{"compound": "β-trisilicon tetranitride", "system": "pair made of Ge replacing Si and the H interstitial, spin-polarized, total moment 0 μB at charge state +1 and 1 μB at charge state 0", "method": "DD-r2SCAN + one-dimensional multiphonon theory with HSE06 coupling", "remark": "it has rearranged away from the named sites; one charge is never the lowest (negative U); one vibration describes it poorly; the carrier changes its orbital on the way; such values missed their lab check badly, and real capture can be far faster", "direct multiphonon-emission cross section for valence-band hole capture at 300 K, q = 0 [cm²]": 2.1e-20}
{"compound": "amorphous InGaZnO4 network", "system": "reaction Zn-O + HCl → Zn-Cl + H-O of one molecule with one Zn-O bond, at a representative 1.98 Å Zn–O bond, attacked Zn coordinated by 4 O, leaving O by 3 Zn and 1 In at 86°, 109° and 114° to the bond", "method": "r2SCAN on r2SCAN+rVV10 geometries", "remark": "the same calculation in r2SCAN+rVV10 missed its lab check on reaction energies; a learned potential made the glass; other bonds change too; the search is unsure in glasses with a metal; the molecule falls apart with no barrier; the attacked bond doesn't fully break; includes a lasting rearrangement of the glass", "ΔrE relative to the infinitely separated molecule and glass, negative if exoergic [eV]": 1.05}
{"compound": "monoclinic hafnium dioxide", "space_group": "P2_1/c", "system": "pair made of Ba replacing Hf and the Cu interstitial, charge 0, spin 1/2, about C1 symmetry, nucleus: O with 1 Cu at 1.90 Å, 2 Hf at 2.02 to 2.13 Å and 1 Ba at 2.46 Å, 1.9 Å from the atom with the most spin", "method": "DD-PBE0 on HSE06 geometries", "isotropic ¹⁷O hyperfine constant A_iso [MHz]": -39.7, "axial component of the ¹⁷O hyperfine tensor, (A∥ − A_iso)/2 [MHz]": -15.8, "CQ(¹⁷O) [MHz]": -4.47, "spin-up minus spin-down electron count in the atom's Voronoi cell [electrons]": 0.088}
{"compound": "α-gallium(III) nitride", "system": "pair made of Be replacing Ga and Ca replacing Ga, lowest-energy structure taken separately for each charge", "method": "DD-r2SCAN", "remark": "not checked against measurements", "minimum principal component of the elastic dipole tensor for q = 0 (positive = expansive) [eV]": -0.3, "intermediate principal elastic dipole component, charge 0 (sign convention: positive = expansive) [eV]": 4.2, "highest principal component of the elastic dipole tensor, P_max (charge state 0, positive for expansion of the host) [eV]": 12.4}
{"compound": "uncovered (10-10) surface of hexagonal wurtzite-type ZnO", "system": "ordered monolayer of the amine C6H7N (R-NH2 → RNH2*, R = phenyl), 2.39 molecules/nm², 2 per cell", "method": "optB88-vdW on rev-vdW-DF2 geometries", "remark": "this kind of calculation missed its lab check; such changes were mostly too negative", "coating-induced vacuum level shift without band bending [eV]": -1.57}
{"compound": "Al(CH3)2Cl on the Al-terminated RuAl(100) surface bearing 2.5 acetylacetonate ligands per nm²", "system": "1.61 nm² cell, acac: acetylacetonate", "method": "rev-vdW-DF2", "remark": "this method missed its lab check on clean surfaces", "ΔE_ads (negative for stable adsorption) [eV]": -1.84}
{"compound": "reaction ScCp2Cl* → ScCpCl* + (Cp)* on Al/Sc-terminated Al3Sc(111) precovered with 15.3 Al per nm²", "system": "surface cell area 2.03 nm²", "method": "harmonic transition-state theory on optB88-vdW//rev-vdW-DF2", "remark": "the same calculation in rev-vdW-DF2 missed its lab check on clean surfaces' barriers; the surface itself rearranges; the layer rearranges into a higher form than its reference, and a lower one may exist; only an estimate, as no saddle converged; may be too fast, as any rise to the separated fragments isn't counted; DFT didn't follow the whole path", "log10(k1/s⁻¹), forward step, T = 200 °C": 0.5, "log10(k1/s⁻¹), forward step, T = 300 °C": 2.7, "log10(k1/s⁻¹), forward step, T = 400 °C": 4.2, "log10 of the reactive sticking coefficient at 300 °C": 0.0}
{"compound": "antipolar orthorhombic (Pbca) ZrO2 with Er on 6.25% of the cation sites and compensating vacancies on 1.56% of the O sites", "system": "clamped to the polar phase's (111) plane at 0% biaxial strain, in its own lowest orientation, one quasi-random Zr30Er2O63 cell", "method": "r2SCAN meta-GGA", "remark": "not checked against measurements", "smallest of the three pseudocubic lattice parameters [Å]": 5.066, "intermediate axis length of the pseudocubic unit cell [Å]": 5.129, "long-axis lattice parameter of the pseudocubic cell [Å]": 5.281}
{"compound": "gas-phase reaction SnCl4 + HBr → SnBrCl3 + HCl", "method": "CCSD(T)//ωB97X-D3(BJ)", "heat of reaction ΔH at 298 K [kJ mol⁻¹]": -14.8}
{"compound": "polar orthorhombic Hf0.5Zr0.5O2 with both Si substitution (6.25% of cation sites) and uncompensated O-site vacancies (1.56% of O sites)", "system": "stress-free, one Hf15Zr15Si2O63 SQS, homogeneous ferroelectric reversal, oxygen shifting across the cation planes via the Pbcm phase", "method": "HSE06 on r2SCAN+rVV10 geometries", "remark": "not checked against measurements", "switching barrier Eb [meV per formula unit]": 213.1}
{"compound": "ZrSiO4", "space_group": "I41/amd", "system": "F on O's site next to Y on Zr's site, charge +1, spin 1/2, about C1 symmetry, nucleus: Zr with 8 O at 2.07 to 2.31 Å, 2.2 Å from the atom with the most spin", "method": "r2SCAN on HSE06 geometries", "⁹¹Zr nuclear quadrupole coupling constant (NQCC) [MHz]": -16.2, "spin-up minus spin-down electron count in the atom's Voronoi cell [electrons]": -0.011}
{"compound": "gas-phase ligand exchange between VCl4 and SiH(CH3)3 to form VHCl3 and SiCl(CH3)3", "method": "PBE0-D3(BJ)//ωB97X-D3(BJ)", "remark": "not checked against measurements", "ΔH‡ (298 K, doublet path, vs. separated reactants) [kJ mol⁻¹]": 65.9}
{"compound": "reaction Ni(tmeda)(C2H5)Cl* + H* → Ni(tmeda)Cl* + C2H6* on Al-terminated NiAl(100)", "system": "tmeda: tetramethylethylenediamine", "method": "RPBE//rev-vdW-DF2", "remark": "a bond is so stretched that an adsorbate may be little more than its pieces; a pose with a barely broken bond is lower; an earlier saddle may be higher", "barrier height from the separately adsorbed reactants [eV]": 0.13}
{"compound": "4H-polytype SiC(0001) with every topmost Si atom bearing one OH", "system": "ordered monolayer of the aminosilane C15H35NOSi (O-H* + R-SiMe2(NMe2) → O-SiMe2R* + HNMe2, R = 11-hydroxyundecyl)", "method": "optB88-vdW on rev-vdW-DF2 geometries", "remark": "this kind of calculation missed its lab check; on the hexagonally stacked one of this polytype's two terraces; at one density or more, the reference surface relaxed to a lower form", "SAM packing density with the lowest energy per adsorbate (2.04 vs 2.44 vs 3.05) [molecules/nm²]": 2.04}
{"compound": "pristine α-Al2O3(0001)", "system": "Cl atom (bonded to Sn; one of 2 alike) of intact adsorbed SnCl4, at a coverage of 0.73/nm²", "method": "r2SCAN ΔSCF on r2SCAN+rVV10 geometries", "remark": "its lab check passed, but had no case like this; partly dissociated, with a bond stretched by over 18%; at best metastable, as a reacted form is lower", "Cl 2p3/2 BE (vs. E_vac of the adsorbate-free surface, one-point calibration to experiment) [eV]": 203.08}
{"compound": "diamond (carbon)", "system": "pair made of substitutional Mg and substitutional Sn, lowest-energy structure taken separately for each charge", "method": "HSE06 hybrid DFT", "(0/−) acceptor level above the valence band [eV]": 4.86, "d(ET − EV)/dp, 0/-1 level [meV/GPa]": 10, "pressure coefficient of the (0/-1) transition level relative to the conduction band, as depth below the CBM [meV/GPa]": -4}
{"compound": "Cl-terminated Ge(110)", "system": "neutral S atom on Ge's site, 1.36 nm² surface cell", "method": "rev-vdW-DF2//r2SCAN+rVV10", "remark": "r2SCAN+rVV10 missed its lab check; includes the strain of a crowded layer", "E_seg (layer 6 → top layer), negative if favorable [eV]": -0.67, "segregation energy from the 6th to the 3rd atomic layer, negative if favorable [eV]": -0.62, "segregation energy from the sixth layer to the top layer, with the top-layer site's Cl leaving as ½ Cl2 (negative if favorable) [eV]": -0.19}
{"compound": "first intermediate of NH3-assisted hydrolysis of the Ge-Si bond of the SiGe cluster model GeH(OH)2-SiH3 in aqueous solution", "system": "3 further explicit waters, etchant at 1 mol/L, associative path; at this point: adduct", "method": "B3LYP-D4/C-PCM", "r(Ge–Si_leaving) [Å]": 2.397}
{"compound": "amorphous Ga-Zn oxide (Ga:Zn = 1:5)", "system": "Zn atom (bonded to 4 O; 3.66 Å from the defect) at an O vacancy holding two H (charge +2; as one H on metal and a hydroxyl; the missing O was bonded to 4 Zn; nearest metals Zn at 1.9 Å, Zn at 2.0 Å, Zn at 2.4 Å, Zn at 2.7 Å and Zn at 3.5 Å)", "method": "r2SCAN meta-GGA", "remark": "not checked against measurements; a learned potential made the glass; without the cell's charged background, about 0.2 eV higher per unit of positive charge; with the core hole its sign may differ", "Zn 1s XPS binding energy shift (initial-state approximation) referenced to the mean of all Zn sites in the defect-free film [eV]": -0.02, "initial-state Zn 1s core-level binding energy shift relative to the same atom in the defect-free structure [eV]": 0.05}
{"compound": "Ni (nickel)", "space_group": "Fm-3m", "system": "(501)-oriented surface, vicinal to (100), no surface reconstruction", "method": "RPBE on rescaled PBEsol geometries", "remark": "not checked against measurements", "work function φ [eV]": 4.5, "experiment": "Ni (fcc, Fm-3m): work function 5.15 eV"}
{"compound": "TaN (tantalum mononitride)", "space_group": "P-62m", "system": "La replacing Ta, most favorable crystallographically distinct site", "method": "r2SCAN meta-GGA", "remark": "not checked against measurements; may not be converged with the cell's size", "La impurity formation energy, referenced to bulk La and bulk Ta [eV]": 1.98}
{"compound": "ordered Hf0.5Zr0.5O2", "space_group": "Pc", "system": "pair made of La replacing Hf and La replacing Zr, polar orthorhombic phase, Hf and Zr in alternate (001) planes, charge 0, atom: O with 1 Hf at 2.06 Å, 1 Zr at 2.06 Å and 2 La at 2.42 to 2.43 Å, 2.4 Å from the defect", "method": "r2SCAN ΔSCF", "remark": "such values missed their lab check", "O 1s binding energy shift with respect to the corresponding site in the pristine bulk [eV]": -0.45, "O 1s binding energy minus its site-averaged value in the defect-free lattice [eV]": -0.22, "initial-state term of ΔEB(O 1s) (defective minus perfect crystal, same site) [eV]": -0.43, "final-state contribution to the O 1s core-level shift relative to the same site in the perfect crystal [eV]": -0.02}
{"compound": "the reaction HCOOH* → CHOH* + O* on Ru(0001) precovered with 1.3 hfac per nm²", "system": "1.59 nm² cell, hfac: hexafluoroacetylacetonate", "method": "harmonic transition-state theory on RPBE//rev-vdW-DF2", "log10 of the reverse rate constant in s⁻¹ at 300 °C, per site at unit coverages": 1.7}
{"compound": "amorphous form of In2O3", "system": "In atom (bonded to 5 O at 2.06 to 2.26 Å), quenched sample no. 6, free of defects", "method": "r2SCAN meta-GGA", "remark": "such values missed their lab check, which had only other elements; a learned potential made the glass", "¹¹⁵In nuclear quadrupole coupling constant (C_Q) [MHz]": 91, "electric-field-gradient (EFG) asymmetry η": 0.74}
{"compound": "amorphous Ga-Zn oxide (Ga:Zn = 2:1)", "system": "O atom (bonded to 3 Ga; 3.87 Å from the defect) at interstitial H (charge -1; as a hydroxyl; nearest metals Zn at 2.3 Å, Ga at 2.4 Å, Ga at 2.5 Å, Zn at 2.6 Å and Ga at 3.3 Å)", "method": "r2SCAN meta-GGA", "remark": "not checked against measurements; a learned potential made the glass; it may ionize in a larger cell; metals trap two of the electrons; without the cell's charged background, about 0.2 eV higher per unit of positive charge; with the core hole its sign may differ", "O 1s XPS binding energy shift (initial-state approximation) referenced to the mean of all O sites in the defect-free film [eV]": 0.54, "initial-state O 1s core-level binding energy shift relative to the same atom in the defect-free structure [eV]": 0.00}
{"compound": "heavily sulfur-doped silicon (Fd-3m, 3.12% of sites substituted, 1.5×10²¹ cm⁻³)", "system": "periodic neutral impurities, r2SCAN lattice of the undoped host, spin-orbit coupling neglected", "method": "TASK on r2SCAN geometries", "remark": "not checked against measurements; its carriers are neither clearly free nor bound; the conduction band edge is ill-defined", "energy of the lowest split conduction-band-edge level in the doped crystal relative to the undoped edge [eV]": -0.409, "unfolded spectral weight of the lowest component of the split conduction band minimum [%]": 57, "ΔE of the second-lowest split CBM level (doped minus undoped) [eV]": 0.230, "spectral weight of the second-lowest level formed by splitting of the conduction band edge Ec [%]": 36}
{"compound": "cleavage of the Si–Si bond in the Si cluster model Si(OH)3-SiH(SiH3)2 by aqueous OH⁻", "system": "3 added explicit waters, c(etchant) = 1 mol/L, along the associative path", "method": "PBE0-D3(BJ)/SMD//B3LYP-D4", "remark": "this method missed its lab check; the change with temperature is unreliable", "log10 of the Eyring rate constant per bond (s⁻¹) at 80 °C and 1 M etchant": 3.8}
{"compound": "anatase titania", "system": "Ni replacing Ti, charge +2, spin 1, about C2 symmetry, nucleus: Ti with 6 O at 1.81 to 2.16 Å, 2.16 Å from the atom with the most spin, mean of 2 alike", "method": "HSE06 hybrid DFT", "remark": "hardly checked against measurements for such a metal; a lower, rearranged state exists", "⁴⁷Ti Fermi contact term a_iso [MHz]": 1.13, "axial component of the ⁴⁷Ti hyperfine tensor, (A∥ − a_iso)/2 [MHz]": 0.09}
{"compound": "non-crystalline In-Ga oxide of metal composition In:Ga = 1:5", "system": "O atom (neighbours Ga at 1.82 Å (which has 4 O), Ga at 1.85 Å (4 O), Ga at 1.91 Å (4 O); 2.44 Å from the defect) at an O vacancy (charge +2; the missing O was bonded to 3 Ga; nearest metals Ga at 2.1 Å, Ga at 2.4 Å, Ga at 3.0 Å, Ga at 3.1 Å and Ga at 3.6 Å)", "method": "r2SCAN meta-GGA", "remark": "such values missed their lab check; a learned potential made the glass; includes a lasting rearrangement of the glass", "electric quadrupole coupling constant C_Q of the O-17 nucleus [MHz]": 5.87, "electric-field-gradient (EFG) asymmetry η": 0.15}
{"compound": "quartz (silicon dioxide)", "space_group": "P3_221", "system": "pair made of Ge replacing Si and the Na interstitial, charge 0, spin 1/2, about C1 symmetry, nucleus: O with 1 Si at 1.60 Å, 1 Ge at 1.85 Å and 1 Na at 2.19 Å, 1.85 Å from the atom with the most spin", "method": "HSE06 hybrid DFT", "remark": "this charge is never the stable one", "¹⁷O A-tensor eigenvalue of smallest magnitude [MHz]": -27.1, "principal component of A(¹⁷O) with the second-largest magnitude [MHz]": -27.2, "principal component of A(¹⁷O) with the largest absolute value [MHz]": -41.7, "core contribution to the ¹⁷O Fermi contact term [MHz]": 3.06}
{"compound": "reaction SiH2I2* → SiH2I* + I* on Si-terminated MnP-type RhSi(011) (axes b < a < c) precovered with 4.4 PF3 per nm²", "system": "surface cell area 1.58 nm²", "method": "RPBE//rev-vdW-DF2", "reverse activation energy relative to the separately adsorbed products [eV]": 1.40, "transition-state energy referenced to the vapor-phase reactant [eV]": 2.56}
{"compound": "N3≡Ga• dangling bond near the SiO2/GaN polar-face interfaces", "system": "0.7 Å into the GaN from interface 1, the Ga face, (0001), of GaN against SiO2, total charge 0, reaction: Ga• + H2S → Ga-SH + H", "method": "HSE06 + transition-state theory with a kT/h prefactor", "remark": "one path at one site in one model; the dangling bond's spin starts on another atom; a route with other bond changes is lower; the released atom ends up bonded, not free; not checked against measurements", "base-10 logarithm of the zero-point-corrected forward rate in s⁻¹ at 125 °C": -6.9, "base-10 logarithm of the zero-point-corrected forward rate in s⁻¹ at 400 °C": 1.4, "log10 kr (s⁻¹, ZPE-corrected, T = 125 °C)": 2.2, "log10 kr (s⁻¹, ZPE-corrected, T = 400 °C)": 6.8}